Simulation summary

formula, case, functional, remark, result
"Si–Si scission by OH⁻(aq) at SiH₂-Si in a Si(100) cluster model (edge site, H-terminated Si10 cage)", "1 M etchant, 3 more waters treated explicitly, associative channel", LC-ωPBE-D3(BJ)/SMD//B3LYP-D4, this method missed its lab check, ΔG‡ at 25 °C (maximum rise in G from the reactants or any prior minimum) 67.5 kJ/mol; lg(k/s⁻¹) per bond from Eyring theory at 25 °C and c(etchant) = 1 mol/L 1.0
"aqueous cleavage of the Zn-O bond of Zn(OH)(H2O)2-OIn(OH)2(H2O) (a cluster model of an oxide of In, Ga, Zn or Sn, such as IGZO or ITO) by water", "model with 3 extra explicit waters, bond hydrolysis in pure water", PBE0-D3(BJ)/SMD//B3LYP-D4, "this method missed its lab check; the metal has fewer neighbors than in many solids, so may react far more easily than its film; the metal may hold too few waters; ωB97M-V's barriers on metals are below measured ones; forms with a further bridge, which can be much lower, were left out", "ΔG‡ at 25 °C (maximum rise in G from the reactants or any prior minimum) 41.8 kJ/mol; log₁₀(k_TST/s⁻¹) per bond (pure H₂O, 25 °C) 5.5"
the aqueous cleavage of the Si-N bond of Si(NHSiH3)F2-NHSiH3 (a cluster model of silicon nitride) by HF with H3O⁺, "3 further explicit waters, etchant at 1 mol/L, its parts already together, associative path", ωB97M-V/SMD//B3LYP-D4, this method missed its lab check; ωB97M-V's Si-N barriers are far below those from measured etch rates, ΔG‡ at 25 °C (maximum rise in G from the reactants or any prior minimum) 53.2 kJ/mol; common logarithm of the transition-state theory (TST) rate per bond per second with 1 molar pre-associated etchant at 25 °C 3.5
aqueous cleavage of the Si-O bond of Si(CH3)3-OSi(OH)3 (a cluster model of a silylated oxide or low-k film) by water (helped by acetic acid), "3 additional explicit water molecules, 1 M etchant, direct pathway without adduct formation", ωB97M-V/C-PCM//B3LYP-D4, this method missed its lab check, ΔG‡ at 25 °C (maximum rise in G from the reactants or any prior minimum) 97.8 kJ/mol; lg(k/s⁻¹) per bond from Eyring theory at 25 °C and c(etchant) = 1 mol/L -4.3
wet-etch reaction in which HF in water breaks the Si-Si bond of silicon modeled as a SiH₂F-SiH₃ cluster, "1 M etchant, 3 more waters treated explicitly, associative channel", LC-ωPBE-D3(BJ)/SMD//B3LYP-D4, this method missed its lab check, ΔG‡ at 25 °C (maximum rise in G from the reactants or any prior minimum) 98.2 kJ/mol; lg(k/s⁻¹) per bond from Eyring theory at 25 °C and c(etchant) = 1 mol/L -4.4
OH⁻-induced splitting of GaCl₂(H₂O)-AsH₂ (GaAs model cluster) at its Ga–As bond under aqueous conditions, "3 additional explicit water molecules, 1 M etchant, hydrolysis", r2SCAN-D4/SMD//B3LYP-D4, "this method missed its lab check; the metal has fewer neighbors than in many solids, so may react far more easily than its film; the metal may hold too few waters; ωB97M-V's barriers on metals are below measured ones", ΔG‡ at 25 °C (maximum rise in G from the reactants or any prior minimum) 102.5 kJ/mol; lg(k/s⁻¹) per bond from Eyring theory at 25 °C and c(etchant) = 1 mol/L -5.2
the aqueous cleavage of the Si-N bond of Si(NHSiH3)2(OH)-NHSiH3 (a cluster model of silicon nitride) by HF, "3 further explicit waters, etchant at 1 mol/L, an alternative to the lowest path found, associative path", DLPNO-CCSD(T)/CBS//B3LYP-D4 plus ωB97M-V/SMD solvation, this method missed its lab check; ωB97M-V's Si-N barriers are far below those from measured etch rates, ΔG‡ at 25 °C (maximum rise in G from the reactants or any prior minimum) 61.1 kJ/mol
the aqueous cleavage of the Si-O bond of Si(CH3)3-OSiH3 (a cluster model of a low-k organosilicate) by H3PO4 with H3O⁺, "3 further explicit waters, etchant at 1 mol/L, its parts already together, direct path with no adduct", ωB97M-V/SMD//B3LYP-D4, this method missed its lab check, ΔG‡ at 25 °C (maximum rise in G from the reactants or any prior minimum) 84.3 kJ/mol; common logarithm of the transition-state theory (TST) rate per bond per second with 1 molar pre-associated etchant at 25 °C -2.0